Computed values

According to detailed balance with unit sticking on r2SCAN+rVV10//rev-vdW-DF2, CH4 adsorbed on Si-terminated ZrSi2(021) (axes c < a < b) (remark: the same calculation in rev-vdW-DF2 missed its lab check on binding energies) has a log10 of the desorption rate constant in s⁻¹ at 200 °C of 11.3, a log10 of the desorption rate constant in s⁻¹ at 300 °C of 11.3 and a log10 of the desorption rate constant in s⁻¹ at 400 °C of 11.3.

According to detailed balance with unit sticking on r2SCAN+rVV10//rev-vdW-DF2, C2H6 adsorbed on Mo(110) (remark: the same calculation in rev-vdW-DF2 missed its lab check on binding energies) has a log10 of the desorption rate constant in s⁻¹ at 200 °C of 10.9, a log10 of the desorption rate constant in s⁻¹ at 300 °C of 11.4 and a log10 of the desorption rate constant in s⁻¹ at 400 °C of 11.7.

According to B2GP-PLYP-D3(BJ)//ωB97X-D3(BJ), the gas-phase dissociative ionization e⁻ + InBr3(SMe2) → InBr3 + Me2S⁺ + 2 e⁻ (remark: not checked against measurements) has a thermochemical onset at 0 K of 9.69 eV.

At the HSE06 level, FeB-type YPt (r2SCAN-relaxed structure, b < c < a) shows a ρ₀λ product along a (constant mean free path approximation) of 14.4 ×10⁻¹⁶ Ω m², a ρλ along the b axis at constant λ of 13.4 ×10⁻¹⁶ Ω m², a resistivity–mean free path product for transport along c, constant-λ approximation of 24.7 ×10⁻¹⁶ Ω m² and a ρλ (constant λ, from direction-averaged σ) of 16.3 ×10⁻¹⁶ Ω m².